Calculated properties

When vanadium substituting for W in ordered W₀.₅Mo₀.₅Te₂ (Cm, monoclinic) (1 of 6 replaced) is calculated with rVV10, the calculated maximum gap around the Fermi energy is 0.642 eV and the calculated E_LUMO − E_HOMO is 0.000 eV. We ran PBE+D3(BJ) on a nanosheet of ordered GaSe₀.₅S₀.₅ (R3m, rhombohedral) (1L nanosheet) (remark: doubtful) and found that its electron affinity χ is 3.97 eV.